With r2SCAN+rVV10, we obtain for Ru (0001) bonded to TiO$_{2}$ (110) (rutile type) (remark: this method failed a lab check: a work of adhesion's change between two substrates) an interfacial work of separation of 1.21 J/m2, a work of adhesion (capped at twice the metal surface energy) of 1.21 J/m2 and a contact angle (CA) of 129 degrees.
Calculations on NbP (001) covered by MoSi$_{2}$ (001) with r2SCAN+rVV10 (remark: the work of separation and contact potential missed their lab checks) yield an interfacial work of separation of 3.63 J/m2 and a Φ(film) − Φ(substrate) of 0.05 eV.
With r2SCAN+rVV10, we obtain for I4/mmm Ca4Bi2O(001) on Fd-3m Si(111) an interfacial work of separation of 1.08 J/m2 and an interface dipole potential step ΔV of -1.46 eV.
Calculations on SiO$_{2}$ (001) (P4$_{1}$2$_{1}$2) covered by SrMg$_{2}$N$_{2}$ (10$\bar{1}$1) with r2SCAN+rVV10 yield an interfacial work of separation of 1.83 J/m2 and an interface dipole potential step ΔV of -3.76 eV.